Computed values

* Ba3SnCl2, (010)-cut slab, film thickness ~10 Å, plane indexed on the ordered lattice, Sr replacing the outermost Ba atoms: PBEsol ⟨d_NN⟩ 3.160 angstrom, separation of the outermost nuclei along the surface normal 6.722 angstrom, d_NN between a substituted site and the rest of the film 3.063 angstrom
* orthorhombic HfTa5Mo6 (space group Immm), (001) face, thickness t = 13.6 Å: r²SCAN ⟨d_NN⟩ 2.753 angstrom, slab thickness between the outermost nuclei 11.43 angstrom, minimum interatomic distance 2.704 angstrom
* tetragonal TiZnBi (space group I4/mmm), (001) face, thickness t = 13.7 Å: r²SCAN ⟨d_NN⟩ 2.800 angstrom, slab thickness between the outermost nuclei 11.36 angstrom, minimum interatomic distance 2.685 angstrom
* orthorhombic HgS (space group Pmn21), (100) face, thickness t = 3.8 Å: r²SCAN ⟨d_NN⟩ 2.447 angstrom, slab thickness between the outermost nuclei 2.308 angstrom, minimum interatomic distance 2.447 angstrom
* cubic Al5Se8 (space group F-43m), (001) face, thickness t = 10.4 Å: r²SCAN ⟨d_NN⟩ 2.446 angstrom, slab thickness between the outermost nuclei 8.316 angstrom, minimum interatomic distance 2.368 angstrom
* In3Ga2AsSb4 (space group Cm), (010) surface, 8.9 Å film: r²SCAN ⟨d_NN⟩ 2.630 angstrom, slab thickness between the outermost nuclei 7.408 angstrom, minimum interatomic distance 2.419 angstrom
* monoclinic Ca3Pt4Si2 (space group C2/m), (010) face, thickness t = 4.2 Å: r²SCAN ⟨d_NN⟩ 2.477 angstrom, slab thickness between the outermost nuclei 2.657 angstrom, minimum interatomic distance 2.300 angstrom
* NiPS (space group P21/c), (010) surface, 5.5 Å film: r²SCAN ⟨d_NN⟩ 2.144 angstrom, slab thickness between the outermost nuclei 4.153 angstrom, minimum interatomic distance 2.098 angstrom
* tetragonal Ag2AuVS4 (space group I-42m), (100) face, thickness t = 11.1 Å: PBEsol ⟨d_NN⟩ 2.255 angstrom, slab thickness between the outermost nuclei 11.45 angstrom, minimum interatomic distance 2.099 angstrom
* trigonal V2CoNi2Si4 (space group P3m1), (11-20) face, thickness t = 5.6 Å: r²SCAN (remark: doubtful) ⟨d_NN⟩ 2.283 angstrom, slab thickness between the outermost nuclei 4.541 angstrom, minimum interatomic distance 2.225 angstrom
* monoclinic ordered InTe0.25Se0.375S0.375 (space group Cm), freestanding sheet, thickness of 2 layers: r²SCAN+D3(BJ) ⟨d_NN⟩ 2.628 angstrom, separation of the outermost nuclei along the surface normal 14.18 angstrom, mean interlayer d-spacing 8.513 angstrom
* monoclinic CaTl2I4 (space group C2/m), (100) face, thickness t = 19.6 Å: PBEsol ⟨d_NN⟩ 3.151 angstrom, slab thickness between the outermost nuclei 16.88 angstrom, minimum interatomic distance 3.022 angstrom
* AgAl3 (space group Pmmn), (100) surface, 5.8 Å film: r²SCAN ⟨d_NN⟩ 2.678 angstrom, slab thickness between the outermost nuclei 4.227 angstrom, minimum interatomic distance 2.619 angstrom
* PbCl2, (001)-cut slab, thickness ≈ 9 Å, Br substituted for the outermost Cl: rev-vdW-DF2 ⟨d_NN⟩ 2.873 angstrom, separation of the outermost nuclei along the surface normal 8.283 angstrom, d_NN between a substituted site and the rest of the film 3.031 angstrom
* orthorhombic Fe5Co6Si (space group Immm), (001) face, thickness t = 11.8 Å: PBEsol ⟨d_NN⟩ 2.375 angstrom, slab thickness between the outermost nuclei 9.986 angstrom, minimum interatomic distance 2.304 angstrom
* tetragonal Ti4Co5Cu (space group P4/mmm), (110) face, thickness t = 8.4 Å: r²SCAN ⟨d_NN⟩ 2.388 angstrom, slab thickness between the outermost nuclei 6.734 angstrom, minimum interatomic distance 2.274 angstrom